Computed values

monoclinic AlIn5Sb6 in Pm, no. 6 / SevenNet-0 (machine-learned potential) / VRH shear modulus G: 12.57 GPa / Hill-averaged Young's modulus: 34.04 GPa